Crystal	Space group	System	Method	Remark	Result
tetragonal MoTa3	#129	(001) surface, slab thickness = 13.0 Å	HSE	doubtful: it includes the strain energy of another functional's geometry	surface energy 2.75 J/m²
LiTlHgTe2	C2/m	-	r²SCAN	-	volume 31.6 Å³ per atom
orthorhombic NiPt3AgFe5	#25	-	HISS	doubtful: it includes the strain energy of another functional's geometry	energy of mixing from Fe5Pt4Ni and Fe5Ag4Ni in the Pmmm structure -35.21 meV/atom
cubic AlFe2Mo	#225	(110) surface, slab thickness = 4.1 Å	PET-OMat-S (machine-learned potential)	not the ground state	surface energy 2.22 J/m²
tetragonal Cu3SbSe4	#121	substitutional bismuth on the antimony site, 1/4 substitution	BEEF-vdW	-	density of states within about 0.4 eV of the Fermi level 0.511 states/eV per atom
SrAu2SnS4	I222	(100) surface, 6.5 Å film	r²SCAN	-	mean distance to the nearest neighbour 2.400 Å; distance between the film's outermost nuclei 6.626 Å; shortest distance between two atoms 2.286 Å
hexagonal CuPtBa2Sb2	#187	neutral copper vacancy, 24-site supercell	GGA-PBEsol	-	density of states within about 0.4 eV of the Fermi level 0.481 states/eV per atom
orthorhombic Ru3IrO8	#71	-	MACE-MPA-0 (machine-learned potential)	-	volume 11.0 Å³ per atom
trigonal VMoSe2Te2	#156	-	HSEsol	-	largest spin moment on one atom 1.290 μB
Ti4MnSe8	I-4m2	neutral H interstitial, 26-atom cell, from the pure elements	GGA-PBEsol	-	formation energy 0.24 eV
hexagonal SnMn4Sb3	#187	neutral manganese vacancy (next to 2 Mn and 6 Sb), 32-site supercell	GGA-PBEsol	-	mean outward shift of the defect site's first shell of neighbours -0.045 Å; largest shift of a host atom 0.068 Å
monoclinic Cs2GeSeTe	#11	(010) surface, slab thickness = 8.8 Å	HSE	-	ionization energy 3.46 eV